Calculations on Zr2Cr2Si2C in C2/m with r2SCAN yield a states at the Fermi level of 0.42 per eV per atom.
Calculations on VP2O7 in #14 with r2SCAN+U shifted to the HSE06 gap yield a theoretical onset above band gap of 0.23 eV, an onset of direct absorption at 10 per μm of 4.04 eV, a direct absorption at 589 nm of 0.00 per μm and an efficiency of an ideal solar cell 0.5 μm thick by direct absorption of 5.7 %.
With r2SCAN+rVV10 shifted to the HSE06 gap, we obtain for KAgSe in P4/nmm a theoretical onset above band gap of 0.03 eV, an onset of direct absorption at 10 per μm of 2.93 eV, a direct absorption at 589 nm of 4.2 per μm and an efficiency of an ideal solar cell 0.5 μm thick by direct absorption of 30.9 %.
Calculations on CrRh2Pt in #119 with r2SCAN yield a largest spin moment within a sphere of 2.86 μB.
With r2SCAN, we obtain for CaLa6Mg5 in #65 (remark: metallic, and in good metals electrons carry most of the heat) a bulk over shear modulus of 1.74, a longitudinal sound speed of 3.64 km/s, a transverse sound speed of 2.07 km/s, a mean sound speed of 2.30 km/s, a Debye temperature of 215 K and a minimum lattice thermal conductivity of 0.42 W/(m K).
With r2SCAN+rVV10, we obtain for Sr2OIBr in #12 a formation energy of -2.53 eV per atom.
With r2SCAN, we obtain for MgGa2O4 in #8 an elastic constant (C46) of -31.2 GPa.
With r2SCAN, we obtain for Ag3Sn4 in #12 a plasma frequency of 6.98 eV, a rms Fermi velocity of 10.6 ×10⁵ m/s, a resistivity times mean free path of 11.3 ×10⁻¹⁶ Ω m², a lowest plasma frequency of 6.71 eV, a highest plasma frequency of 7.12 eV and a resistivity times mean free path along best axis of 10.9 ×10⁻¹⁶ Ω m².
Calculations on Y2NI3 in C2/m with r2SCAN+rVV10 yield a theoretical band gap of 1.42 eV.
Calculations on C5H9NO in #14 with r2SCAN+rVV10 yield a volume of 7.6 Å³ per atom.
Calculations on TaNi2B2 in Cmc21 with r2SCAN yield a states at Fermi level with spin-orbit coupling of 0.48 per eV per atom and a cohesive energy with spin-orbit coupling of 6.34 eV/atom.
Calculations on C14H14CdO8 in #2 with r2SCAN+rVV10 shifted to the HSE06 gap yield a refractive index at long wavelengths of 1.79, an electronic permittivity of 3.22, a refractive index at 589 nm of 1.85, a birefringence at long wavelengths of 0.457, a birefringence at 589 nm of 0.542 and a Abbe number of 17.
Calculations on K2AgSbS4 in Pnn2 with HSE06 yield a theoretical least direct gap of 2.20 eV, a theoretical band gap with spin-orbit coupling of 2.20 eV and a theoretical least direct gap with spin-orbit coupling of 2.20 eV.
Calculations on Sr2SnO2Se2 in C2/m with r2SCAN + SOC yield a valence spin splitting of 0.00 meV, a valence spin splitting coefficient α of 0.00 eV Å, a conduction spin splitting of 0.00 meV and a conduction spin splitting coefficient α of 0.00 eV Å.
With r2SCAN+rVV10, we obtain for AgHgSBr in #51 a mean Bader basin volume (Ag) of 21.8 Å³, a mean Bader basin volume (Hg) of 23.8 Å³, a mean Bader basin volume (S) of 24.7 Å³ and a mean Bader basin volume (Br) of 33.8 Å³.
With r2SCAN, we obtain for CaYRhPt in P4mm a width of hyperbolic range of 0.00 eV and a mean interband ε2 from 800 to 2500 nm of 54.
Calculations on Nd(SO4)(OH) in P21/c with r2SCAN yield an elastic constant (C11) of 151 GPa, an elastic constant (C12) of 45.2 GPa, an elastic constant (C13) of 80.8 GPa, an elastic constant (C22) of 163 GPa, an elastic constant (C23) of 65.5 GPa and an elastic constant (C33) of 108 GPa.
With r2SCAN+U shifted to the HSE06 gap, we obtain for U3O7F in #38 an onset of direct absorption at 1 per μm of 3.65 eV, a theoretical onset above band gap of 0.56 eV, an onset of direct absorption at 10 per μm of 4.49 eV, a direct absorption at 589 nm of 0.00 per μm and an efficiency of an ideal solar cell 0.5 μm thick by direct absorption of 0.9 %.
With r2SCAN, we obtain for IrBiAs in #14 a mean Bader charge (Ir) of -0.52 e, a mean Bader charge (Bi) of 0.52 e and a mean Bader charge (As) of 0.00 e.
With r2SCAN, we obtain for V3Rh in #71 an electrons per atom (filled shells, V 3d) of 3.9, a band centre from the Fermi level (filled shells, V 3d) of -1.84 eV, an electrons per atom (filled shells, Rh 4d) of 8.2 and a band centre from the Fermi level (filled shells, Rh 4d) of -3.96 eV.
Calculations on RbSrBiCl6 in #163 with r2SCAN+rVV10 yield a quadrupole coupling size (Sr) of 15.6 MHz, a highest NQR line (Sr) of 2.59 MHz, a field gradient Vzz (Bi) of 1.44 ×10²¹ V/m², a field gradient's asymmetry (Bi) of 0.00, a quadrupole coupling size (Bi) of 14.7 MHz and a highest NQR line (Bi) of 2.45 MHz.
With r2SCAN, we obtain for YMoSi in Pnma (remark: metallic, and in good metals electrons carry most of the heat) a bulk over shear modulus of 1.64, a longitudinal sound speed of 6.01 km/s, a transverse sound speed of 3.49 km/s, a mean sound speed of 3.87 km/s, a Debye temperature of 431 K and a minimum lattice thermal conductivity of 1.0 W/(m K).
With r2SCAN, we obtain for Fe4RhPd in #216 a colour CIELAB (L*) of 79, a colour CIELAB (a*) of 3, a colour CIELAB (b*) of -4 and a colour CIELAB (C*) of 5.
Calculations on CrPd9Sn2 in #123 with r2SCAN yield a sizes of spin moments (with spin-orbit coupling, Cr) of 3.41 μB.